Computed values

Calculations on an N atom (in C6H16HfN2; bonded to 2 C and Hf) of reacted Hf(NEtMe)4 (split into C6H16HfN2 (on O and Si) and 2 × C3H8N (on Si)) on dried amorphous SiO2, with strained, exposed Si and 1.4 free OH per nm² (coverage 0.69 per nm²) with r2SCAN+rVV10 (remark: one small patch, and a learned potential made the glass; the surface is metastable, as it has a lower form; other products may be lower) yield a minimum bond distance r_min(N–C) of 1.44 Å, a distance from N to its farthest bonded C neighbor of 1.46 Å, a bond length d(N-Hf) of 2.03 Å and a height above the topmost non-hydrogen atom of the adsorbate-free surface of 2.5 Å.